* POCl3 [No. 31], at a pressure of 4.5 GPa: MACE-MPA-0+D3(BJ) (machine-learned potential) atomic volume 22 Å³/atom
* CoLaAs [No. 109]: HISS atomic volume 20 Å³/atom
* ZnFe6Si [No. 187]: PET-OMat-S (machine-learned potential) single-crystal elastic constant C44 45.70 GPa, Voigt-Reuss-Hill Poisson ratio ν_VRH 0.342, longitudinal wave velocity of the polycrystalline aggregate 5.340 km s⁻¹, S-wave velocity of the polycrystalline material 2.619 km s⁻¹, Debye temperature derived from elastic moduli 385.6 K
* AgInSe2 (silver indium selenide) [No. 166], applied [0001]–[11-20] shear of +3.6%: PET-MAD-S 1.6 (machine-learned potential) total energy per atom referenced to zero strain 1.544 meV/atom, tangential stress 0.627 GPa
* Ni4PtPd2Mn [No. 123]: DFT-r2SCAN magnetic moment 1.0 μB/atom
* Al6Eu2CaGe6 [No. 162], -4.5% biaxial strain in (0001), no Poisson relaxation: DFT-r2SCAN magnetic moment 0.9 μB/atom
* ZrGe [Pnma], -2.25% biaxial strain in the (001) plane: WC calculated band gap E_g 0.0 eV; vs expt.: unstrained ZrGe (Pnma): band gap 0 eV (metallic, no gap)
* ScLaSb [No. 139]: r2SCAN+SOC DOS within ~0.2 eV of E_F 1.281 states/eV per atom